harmonic transition-state theory on optB88-vdW//rev-vdW-DF2 predicts that the reaction Mo(cyclo[CCHCHCHCH])(Cp)* → Mo(Cp)* + cyclo[CCHCHCHCH]* on Mo(111) (remark: the same calculation in rev-vdW-DF2 missed its lab check on barriers; an adsorbate's ring lies on the surface, and has nearly left its metal; the barrier may be far too high, as the path may not begin at the reactant's lowest pose) has a decadic logarithm of the forward rate coefficient in s⁻¹ at 200 °C of 3.5, a decadic logarithm of the forward rate coefficient in s⁻¹ at 300 °C of 5.1 and a decadic logarithm of the forward rate coefficient in s⁻¹ at 400 °C of 6.2.
harmonic transition-state theory on r²SCAN+rVV10//rev-vdW-DF2 predicts that the reaction Rh(hfac)(CO)2* → Rh(CO)2* + hfac* on Rh(111) precovered with 7.6 O per nm² (1.57 nm² cell, hfac: hexafluoroacetylacetonate) (remark: the same calculation in rev-vdW-DF2 missed its lab check on clean surfaces' barriers; the layer rearranges into a higher form than its reference, and a lower one may exist; the layer has a lower arrangement that the search missed; the barrier may be too high, as the path starts above the reactants' lowest state; the search may have missed a lower arrangement of the layer; the slab's lower magnetic state isn't used; may be too fast, as any rise to the separated fragments isn't counted) has a decadic logarithm of the forward rate coefficient in s⁻¹ at 200 °C of -13.3, a decadic logarithm of the forward rate coefficient in s⁻¹ at 300 °C of -8.7 and a decadic logarithm of the forward rate coefficient in s⁻¹ at 400 °C of -5.4.